At the PBEsol ΔSCF on r2SCAN+rVV10 geometries level, a C atom (bonded to 3 H and C; C-C 1.51 Å) of intact adsorbed Ru(EtCp)2 on bare Mo(110) (coverage 0.89 per nm²) (remark: its lab check passed, but had no case like this; partly dissociated, with a bond stretched by over 18%) shows a core-level C 1s binding energy (from the Fermi level, calibrated to one measured line) of 284.76 eV.

According to DFT (r2SCAN), a Ga atom (bonded to 4 O; 2.75 Å from the defect) at interstitial H (charge -1; as a hydroxyl; nearest metals In at 2.4 Å, Ga at 2.4 Å, Ga at 2.5 Å, Ga at 2.8 Å and Ga at 3.1 Å) in amorphous In-Ga oxide (In:Ga = 1:1) (remark: not checked against measurements; a learned potential made the glass; it may ionize in a larger cell; metals trap two of the electrons, and in HSE06 such forms are almost never as stable as charge +1; without the cell's charged background, about 0.2 eV higher per unit of positive charge; with the core hole its sign may differ) has an initial-state Ga 1s binding-energy shift (relative to its element's mean in the defect-free film) of 0.26 eV and an initial-state Ga 1s binding-energy shift (relative to the same atom without the defect) of 0.24 eV.

At the HSE06 on r2SCAN geometries level, an O atom (neighbours Ga at 1.83 Å (which has 4 O), Zn at 1.88 Å (4 O), Zn at 1.92 Å (4 O); 3.75 Å from the defect) at an O vacancy (charge +2; the missing O was bonded to 1 Ga and 2 Zn; nearest metals Zn at 2.4 Å, Ga at 2.4 Å, Zn at 3.0 Å, Zn at 3.2 Å and Zn at 3.5 Å) in amorphous Ga-Zn-O with Ga:Zn = 1:2 (remark: such values missed their lab check; a learned potential made the glass) shows a quadrupole coupling C_Q of ¹⁷O of 5.11 MHz and a field-gradient asymmetry η of 0.62.

At the r2SCAN molecular dynamics level, a PKA on the B sublattice of boron nitride (space group F4̄3m) (184-atom simulation box at 0 K, individual trajectory at recoil energy 117 eV, 4 bonded N neighbours, impulse along [0.27 -0.77 1] at 48° to the direction towards one of them, B atom 2.5 Å forward along the recoil axis and 0.6 Å off it) shows a potential energy over the perfect crystal's (at 1.98 fs) of 8.57 eV, a potential energy over the perfect crystal's (at 2.99 fs) of 14.27 eV, a potential energy over the perfect crystal's (at 4.57 fs) of 32.88 eV, a potential energy over the perfect crystal's (at 6.99 fs) of 34.05 eV, a potential energy over the perfect crystal's (at 10.09 fs) of 35.92 eV and a potential energy over the perfect crystal's (at 15.13 fs) of 44.20 eV.

At the ωB97M-V//ωB97X-D3(BJ) level, the vapor-phase protonolysis of Ir(acac)(cod) with HCOOH, yielding Ir(HCOO)(cod) + 4-hydroxypent-3-en-2-one (Hacac: acetylacetone (enol), acac: acetylacetonate, cod: 1,5-cyclooctadiene) (remark: this method missed its lab check on activation energies; the saddle lies below the separated products) shows an activation enthalpy at 298 K (from separated reactants, singlet path) of -5.0 kJ/mol.

According to HISS, Al on Ga's site next to interstitial F in InGaZnO4 (space group P2/m) (with its cations ordered, net spin 2 μB at charge +1 and 1 μB at charge 0) (remark: the same atoms are lower as another defect; such values missed their lab check) has a vertical emission energy if radiative (electron capture at charge +1) of 1.68 eV and a vertical photoionization energy (hole release from charge +1) of 2.37 eV.

According to RPBE on rescaled r2SCAN geometries, an unsupported 0.72-nm-thick nanosheet with (100) faces, made of triniobium aluminide (space group Pm3̄n) (5 atomic planes, top and bottom surfaces both Al/Nb-terminated, 300 K, in-plane transport along the more conductive <100> direction) (remark: not checked against measurements; functionals differ widely on its moments) has a ballistic conductance per width (Fermi level shifted by -0.2 eV) of 7.11 G₀/nm, a ballistic conductance per width (Fermi level shifted by -0.1 eV) of 7.18 G₀/nm, a ballistic conductance per width (Fermi level shifted by +0.1 eV) of 3.57 G₀/nm and a ballistic conductance per width (Fermi level shifted by +0.2 eV) of 3.21 G₀/nm.

At the HSE06 ΔSCF on r2SCAN geometries level, an In atom (neighbours O at 2.01, 2.06, 2.11 and 2.16 Å; nearest metal Zn at 2.92 Å; 2.59 Å from the defect) at an O vacancy (charge +2; the missing O was bonded to 2 In and 1 Ga; nearest metals Ga at 1.8 Å, In at 2.4 Å, In at 2.6 Å, Zn at 3.2 Å and In at 3.5 Å) in amorphous mixed oxide of indium, gallium and zinc in the atomic proportions 5:1:6 (remark: not checked against measurements; a learned potential made the glass; without the cell's charged background, about 0.2 eV higher per unit of positive charge) shows a core-level In 3d binding-energy shift (relative to its element's mean in the defect-free film) of 0.78 eV.

According to harmonic transition-state theory on r2SCAN+rVV10//rev-vdW-DF2, the reaction AlH(CH3)2* → AlH(CH3)* + CH3* on Al-terminated γ-TiAl(110) precovered with 10.2 CH3 per nm² (surface cell area 1.37 nm²) (remark: the same calculation in rev-vdW-DF2 missed its lab check on clean surfaces' barriers; the layer has a lower arrangement that the search missed; the surface itself rearranges; the energy of spin polarization is rev-vdW-DF2's; the layer rearranges into a higher form than its reference, and a lower one may exist; may include a further rebuilding of the surface; the slab's lower magnetic state isn't used; may be too fast, as any rise to the separated fragments isn't counted) has a log10 of the reaction probability per collision from the gas (300 °C, if the layer doesn't block it) of -28.3.

According to hybrid DFT (HSE06), Al-site Li adjacent to a vacancy on the N sublattice in 2H-aluminum nitride (charge -2, spin 1/2, about Cs symmetry, nucleus: N with 4 Al at 1.86 to 1.94 Å, 4.79 Å from the atom with the most spin, mean of 2 alike) has a principal ¹⁴N hyperfine value (smallest in size) of 22.8 MHz, a principal ¹⁴N hyperfine value (middle in size) of 23.0 MHz, a principal ¹⁴N hyperfine value (largest in size) of 28.7 MHz and a core-polarization part of the isotropic ¹⁴N hyperfine coupling of -1.36 MHz.

At the ωB97M-V//r2SCAN+rVV10 level, CO on GaN(0001) with Cl:top-Ga = 3:4 (undissociated, 0.95 molecules/nm²) (remark: not checked against measurements; distant slab atoms move, so it may depend on the cell's size; the slab has an unscreened polarization field) shows an adsorption energy (negative if bound) of -0.15 eV.

According to ωB97X-D3(BJ), the post-reaction complex of the ligand exchange GaHF₂ + BH₃ → GaH₂F + BH₂F in the gas phase (spin multiplicity 1) has a Ga-F distance (bond that the reaction breaks) of 1.97 Å, a Ga-F Mayer bond order (bond that the reaction breaks) of 0.45, a B-H distance (bond that the reaction breaks) of 3.51 Å, a B-H Mayer bond order (bond that the reaction breaks) of 0.00, a Ga-H distance (bond that the reaction forms) of 1.55 Å and a Ga-H Mayer bond order (bond that the reaction forms) of 0.97.